Calculated properties

HSE06-D3(BJ)//r2SCAN+rVV10 gives the reaction O-H* + Co(iPr-amd)2 → O-Co(iPr-amd)* + HiPr-amd (first ligand exchange; iPr-amd = N,N'-diisopropylacetamidinato) on hydroxylated α-cristobalite SiO2(101) with 4.9 single silanols per nm² (1.63 nm² cell) (remark: r2SCAN+rVV10 missed its lab check on barriers; a spin crossing wasn't calculated) a transition-state energy relative to the separated reactants of -1.10 eV, an Eb,rev referenced to the adsorbed products of 0.87 eV and an Ea,overall incl. desorption (largest energy increase from any state to a later one) of 1.39 eV. rev-vdW-DF2//r2SCAN+rVV10 predicts that the reaction C2H2(g) → C2H2* (addition to dangling bonds; one C atom bonds to each site) at two neighbouring rebonded atoms at a step's foot (bare Si and bare Si) on clean Si(001)-(2×1) terraces separated by rebonded SB steps (4.73 nm² cell) (remark: r2SCAN+rVV10 missed its lab check on barriers; a barrierless path may exist; a higher saddle may lie on the way; a lower path may exist; the saddle may be that of another motion; the steps were kept buckled, though a level form with spins is lower in some methods) has a transition-state energy relative to the separated reactants of -0.70 eV.